{"formula": "MnCoNi10", "sg": "C2/m, #12", "xc": "DFT (PBEsol)", "volume per atom [Å³ per atom]": 10.5}
{"formula": "Bi2S2Se", "sg": "R-3m, #166", "xc": "r²SCAN+D3(BJ)", "unit-cell parameter a [angstrom]": 4.063, "c lattice constant [angstrom]": 28.41, "mass per unit volume [g/cm3]": 6.879, "average distance from each atom to its closest neighbor [angstrom]": 2.799, "minimum distance from S to its nearest neighbors [angstrom]": 2.732, "longest S bond length in the first coordination shell [angstrom]": 2.732}
{"formula": "Mg2PtPd", "sg": "P4/mmm, #123", "xc": "SCAN", "density of states N(E) averaged over approximately EF ± 0.2 eV [states/eV per atom]": 0.195, "avg. Fermi velocity vF [10⁵ m/s]": 11.89}
{"formula": "Cd2Sn2As2BiSb", "sg": "C2", "case": "+2.4% uniaxial strain along [100]", "xc": "DFT (r2SCAN)", "remark": "without LO-TO splitting", "top zone-centre optical mode [1/cm]": 199}
{"formula": "Cs2Ac2SeS3", "sg": "Pm, #6", "case": "+1.6% uniaxial deformation along [100]", "xc": "DFT (r2SCAN)", "εs": 11.5}
{"formula": "CsKRbBiF6", "sg": "R3", "xc": "SevenNet-l3i5 (machine-learned potential)", "VRH shear modulus G [GPa]": 11.17, "Young's modulus (Voigt–Reuss–Hill average) [GPa]": 29.10, "elastic stiffness c11 [GPa]": 45.33, "elastic stiffness c12 [GPa]": 22.20, "elastic stiffness c13 [GPa]": 16.53, "elastic stiffness c33 [GPa]": 28.76}
{"formula": "LuCoPO", "sg": "P4/nmm, #129", "case": "+0.75% (001) biaxial strain", "xc": "DFT (r2SCAN)", "softest optical mode frequency at q = 0 (negative if unstable) [1/cm]": 63.08}
{"formula": "ordered W0.5Mo0.5", "sg": "R3, #146", "xc": "optB88-vdW", "computed VBM–CBM gap [eV]": 0.00}